At the rVV10 level, Co substituting for Ni (Co_Ni) in NbNiTe5 in P2_1/m, monoclinic (1 in 4) shows a density of states within about 0.4 eV of the Fermi level of 0.449 states/eV per atom. At the DFT (PBEsol) level, a neutral K vacancy (V_K) (6-fold site) in K3CrH6 in Fm-3m, cubic (40-atom cell, from the pure elements) shows a formation energy of 2.15 eV. At the HSE12s level, Ge substituting for C (Ge_C) (site 1 of 3) in moissanite-6H (SiC) (4.17% Ge) (remark: doubtful: the cell isn't fully relaxed) shows a calculated widest gap near the Fermi level of 1.077 eV and a calculated gap between filled and empty levels of 1.077 eV. Measurements on undoped SiC (6H, P63mc) find a band gap of 2.86 eV (298 K, indirect). At the r2SCAN+D4+SOC level, a (11-20)-oriented Ba3Au surface in R-3m, rhombohedral (6.9 Å film) shows a work function of 2.37 eV. According to r2SCAN meta-GGA, ZrPtAl in P-62c (remark: doubtful: the average over energy may be far from the value at the Fermi level itself, and can even change the other way) has a density of states within about 0.4 eV of the Fermi level of 0.412 states/eV per atom. At the HISS level, a neutral Ca-on-Ir antisite defect (Ca_Ir) in Ca2TiIr3 in P6_3/mmc, hexagonal (36-atom cell) shows a density of states within about 0.4 eV of the Fermi level of 0.423 states/eV per atom. At the DFT-LDA level, a (1 1 0)-oriented In2GeSTe2 surface in I4mm, tetragonal (11.8 Å film) (remark: doubtful: it includes the strain energy of another functional's geometry) shows a surface energy of 0.34 J/m2. According to DFT (PBEsol), the (100) surface of SrRuIrGa2 in I-4m2 (12.7 Å film) has a work function of 3.99 eV. According to r2SCAN meta-GGA, a neutral Ag vacancy (V_Ag) (site 1 of 3) in Ba2Ag4Ga3Al in C222, orthorhombic (30-atom cell) has a density of states within about 0.4 eV of the Fermi level of 0.563 states/eV per atom. According to r2SCAN+rVV10, a neutral O vacancy (V_O) (6-fold site) in Ba3GaO5 in I4/mcm, tetragonal (36-atom cell, from the pure elements) has a formation energy of 0.46 eV. According to DFT-LDA, HfZr3Ti4As4 in Amm2, orthorhombic has a density of states within about 0.4 eV of the Fermi level of 0.608 states/eV per atom. According to r2SCAN meta-GGA, a (1 0 0)-oriented Fe2Pt4Ni3 surface in C2/m, monoclinic (7.8 Å film) has a work function of 4.40 eV. According to LAK, a neutral Ir vacancy (V_Ir) in Mg2IrSi2 in P4/mbm, tetragonal (40-atom cell) has a density of states within about 0.4 eV of the Fermi level of 0.185 states/eV per atom. At the HSE06 hybrid DFT level, GaAl3P2Sb2 in Cm shows a density of 3.851 g/cm³, a mean distance to the nearest neighbour of 2.447 Å, a lattice constant a of 13.69 Å, a lattice constant b of 4.105 Å, a lattice constant c of 7.106 Å and a β of the conventional cell of 99.99 °. At the DFT-LDA level, a film, in (001) orientation, of CuSn2 (about 12 Å thick) shows a work function of 4.54 eV. According to DFT (PBEsol), the (001) surface of NiAu2Zn2 in C2/m (10.6 Å film) has a density of states within about 0.2 eV of the Fermi level of 0.436 states/eV per atom. According to WC, a (1 0 1)-oriented MnFeAl4 surface in P4/mmm, tetragonal (11.3 Å film) has a density of states within about 0.2 eV of the Fermi level of 0.574 states/eV per atom, a spin polarisation near the Fermi level of -56.24 % and a largest spin moment on one atom of 2.552 μB. According to PBEsol+SOC, TaRh in Pmma has a lowest optical phonon at the zone centre (negative if imaginary) of 46.76 cm⁻¹. According to SevenNet-0 (machine-learned potential), Sc substituting for Y (Sc_Y) (17-fold site) in Y3Ag3Ga8 in C2/m, monoclinic (1 in 6) has a substitution energy of 0.49 eV. At the DFT (PBEsol) level, Y substituting for Np (Y_Np) in NpCuPO in P4/nmm, tetragonal (1 in 8) shows a substitution energy of -1.45 eV. According to HSE06 hybrid DFT, a neutral Te-on-Au antisite in BaLaAuTe3 in Cmcm (36-atom cell, from the pure elements) (remark: doubtful: it includes the strain energy of another functional's geometry) has a formation energy of 1.88 eV. According to r2SCAN meta-GGA, a neutral Nb vacancy in Nb2Pd9Sb in P4/mmm (24-atom cell) has a density of states within about 0.4 eV of the Fermi level of 0.434 states/eV per atom. According to optB88-vdW, a (11-20)-oriented Zr2AlN surface in R-3m, rhombohedral (9.6 Å film) (remark: doubtful: it includes the strain energy of another functional's geometry) has a surface energy of 2.03 J/m2. At the LDA+SOC level, a 2D sheet of SbSe2 in C2/m, monoclinic (1 layer) shows an electron affinity of 4.32 eV. According to r2SCAN meta-GGA, SrAg5 in F-43m, cubic has a lattice constant a of 7.945 Å. At the DD-RSH-CAM level, Al substituting for Mn (Al_Mn) in FrMnCl3 in P6_3/mmc, hexagonal (1 in 6) shows a calculated widest gap near the Fermi level of 6.176 eV, a net spin moment of the cell of 24 μB and a largest spin moment on one atom of 4.654 μB. At the DFT (PBEsol) level, Br substituting for O (Br_O) (site 1 of 3) in Sr2Cu3O5 in Cmmm, orthorhombic (20% Br) shows a density of states within about 0.4 eV of the Fermi level of 0.168 states/eV per atom. At the MACE-MPA-0 (machine-learned potential) level, Au2Ag3 in C2/m, monoclinic shows a volume of 18.0 Å³/atom. According to RPA@r2SCAN, V4Ni2Pd in Cmmm, orthorhombic has a formation energy of -0.14 eV/atom. At the AM05 level, a (100) film of Ca2AgIn (about 10 Å thick ({110} on the underlying cubic axes), with Sr for the outermost Ca) (remark: doubtful) shows a density of states within about 0.2 eV of the Fermi level of 0.657 states/eV per atom. According to MACE-MPA-0+D3(BJ) (machine-learned potential), In2Ga2B4As5P3 in P1, triclinic has a volume of 17.9 Å³/atom. At the DFT (PBEsol) level, Mg substituting for Ag (Mg_Ag) in NaAg3TiTe4 in P-43m, cubic (1 in 12) shows a calculated widest gap near the Fermi level of 0.739 eV and a calculated gap between filled and empty levels of 0.139 eV.